Compound, Space group, Case, Method, Remark, Surface energy per unit area [J/m2]
HfPdIn (10-10), P-62m, 19.7 Å film, HSE, doubtful: it includes the strain energy of another functional's geometry, 1.79
Mg4IrPtSi2 (11-20), P-6m2, 6.3 Å film, LDA, doubtful: it includes the strain energy of another functional's geometry, 1.53
V3Cu (010), Cmmm, 3.9 Å film, r²SCAN+D3(BJ), -, 2.86
KTcO3 (001), P21/m, 6.5 Å film, HSE, doubtful: it includes the strain energy of another functional's geometry, 0.13
Zr2Ru3PdSi3 (110), Amm2, 5.3 Å film, WC, doubtful: it includes the strain energy of another functional's geometry, 2.33
Y2Cu2O5 (100), C2/m, 22.9 Å film, OFR2, doubtful: it includes the strain energy of another functional's geometry, 0.78
Ca3Cu2Al7 (100), C2/m, 9.0 Å film, LDA, doubtful: it includes the strain energy of another functional's geometry, 1.16
EuHBr (100), P4/nmm, 4.1 Å film, r²SCAN, doubtful: it includes the strain energy of another functional's geometry, 0.37
CdZn2S2Se (10-10), P63mc, 6.8 Å film, HSEsol, doubtful: it includes the strain energy of another functional's geometry, 0.38
RhZn2Ga (0001), P63/mmc, 7.9 Å film, HSE, doubtful: it includes the strain energy of another functional's geometry, 1.11
Hf2RuAl3 (10-10), P63/mmc, 9.0 Å film, GGA-PBEsol, -, 1.85
Fe4Ni, R-3m, "(10-11) surface, 4.2 Å film", r²SCAN, -, 2.38
RhAl6Ge2 (10-10), P-62m, 17.5 Å film, PET-OMat-S (machine-learned potential), -, 0.64
BaAu2GeTe4 (010), I222, 11.9 Å film, optPBE-vdW, doubtful: it includes the strain energy of another functional's geometry, 0.24
ZrIrSi (100), Pnma, 6.5 Å film, HISS+SOC, doubtful: it includes the strain energy of another functional's geometry, 2.73
Mn5FeCo6 (010), Cmmm, 6.0 Å film, MEAM (force field), -, 1.83